Calculations on the (110) surface plane of TiSnS4 (titanium tin sulfide) (Imma) (10.2 Å thick film) with DFT-PBE yield a mean NN distance of 2.396 Å, a slab thickness between the outermost nuclei of 8.439 Å and a minimum nearest-neighbour distance of 2.290 Å.
Calculations on the (010) surface of Bi4AsTe4I (C2/m) (8.7 Å film) with DFT-PBE yield a mean NN distance of 2.910 Å, a slab thickness between the outermost nuclei of 7.967 Å and a minimum nearest-neighbour distance of 2.833 Å.
Calculations on the (010) surface plane of Hg2ZnTe3 (mercury zinc telluride) (Imm2) (6.9 Å thick film) with DFT (r2SCAN) yield a mean NN distance of 2.703 Å, a slab thickness between the outermost nuclei of 4.690 Å and a minimum nearest-neighbour distance of 2.652 Å.
Calculations on the (111) surface plane of W (tungsten) (5.5 Å thick film) with DFT-PBEsol yield a mean NN distance of 2.536 Å, a slab thickness between the outermost nuclei of 3.895 Å and a minimum nearest-neighbour distance of 2.524 Å.
Calculations on a free-standing 2D crystal of BrINi (R3m) (N = 4 layers) with rev-vdW-DF2 yield a mean NN distance of 2.617 Å, a height difference Δz between the highest and lowest atoms of 21.77 Å and an average spacing between neighboring layers of 6.284 Å.
With DFT-PBE, we obtain for a free-standing 2D crystal of BiS2SbSe a mean NN distance of 2.774 Å, a height difference Δz between the highest and lowest atoms of 6.918 Å, a cell parameter a of 4.024 Å, a cell length b of 6.987 Å, a mean interatomic distance between sulfur and its 3 nearest neighbouring atoms of 2.833 Å and a mean interatomic distance between selenium and its 3 nearest neighbouring atoms of 2.838 Å.
Calculations on the (100) surface plane of Nb-W-Mo compound Nb2W3Mo2 (C2/m) (9.9 Å thick film) with DFT (LDA) yield a mean NN distance of 2.659 Å, a slab thickness between the outermost nuclei of 8.904 Å and a minimum nearest-neighbour distance of 2.633 Å.
With DFT-PBEsol, we obtain for the corundum vanadium trioxide (0001) surface (R-3c) (9.5 Å thick film) a mean NN distance of 1.877 Å, a slab thickness between the outermost nuclei of 8.292 Å and a minimum nearest-neighbour distance of 1.769 Å.
Calculations on a free-standing 2D crystal of GeSSe (P3m1) (N = 2 layers) with PBE+D3(BJ) yield a mean NN distance of 2.478 Å, a height difference Δz between the highest and lowest atoms of 8.755 Å and an average spacing between neighboring layers of 5.847 Å.
Calculations on the (100) surface plane of BaMgGe (barium magnesium germanide) (P4/nmm) (11.6 Å thick film) with DFT-PBEsol yield a mean NN distance of 2.959 Å, a slab thickness between the outermost nuclei of 9.431 Å and a minimum nearest-neighbour distance of 2.674 Å.
With DFT-PBEsol, we obtain for the (100) surface of Cu2CdTiS4 (I-42m) (8.2 Å film) a mean NN distance of 2.236 Å, a slab thickness between the outermost nuclei of 8.318 Å and a minimum nearest-neighbour distance of 2.140 Å.
With DFT-PBEsol, we obtain for the (100) surface of CaMnSn (P4/nmm) (11.1 Å film) (remark: not the ground state) a mean NN distance of 2.809 Å, a slab thickness between the outermost nuclei of 9.017 Å and a minimum nearest-neighbour distance of 2.634 Å.
With rev-vdW-DF2, we obtain for a free-standing 2D crystal of hexagonal molybdenum ditelluride (N = 2 layers) a mean NN distance of 2.737 Å, a height difference Δz between the highest and lowest atoms of 10.70 Å and an average spacing between neighboring layers of 7.064 Å.
Calculations on the (010) surface of Ge2N2O (Cmc21) (8.7 Å film) with DFT-PBEsol yield a mean NN distance of 1.770 Å, a slab thickness between the outermost nuclei of 7.295 Å and a minimum nearest-neighbour distance of 1.719 Å.
With DFT-PBE, we obtain for a sheet of Ge4H (with Br for the outermost H) a mean NN distance of 2.428 Å, a height difference Δz between the highest and lowest atoms of 15.43 Å and a distance from a substituent to the closest unsubstituted atom of the slab of 2.337 Å.
Calculations on the (110) surface plane of Cs2GeF6 (cesium hexafluorogermanate) (Fm-3m) (13.0 Å thick film) with DFT-PBE yield a mean NN distance of 2.130 Å, a slab thickness between the outermost nuclei of 12.06 Å and a minimum nearest-neighbour distance of 1.824 Å.